At the WC level, cubic PtCu3 [Pm-3m, No. 221] shows a V/N of 12.5 Å^3/atom.